1. Al9In3S14 (Pm): PET-OMat-S (machine-learned potential) (remark: doubtful: the cell and its end members may not have kept one structure) E_mix (ref. In₆S₇ and Al₆S₇, both P21/m) -14.86 meV atom⁻¹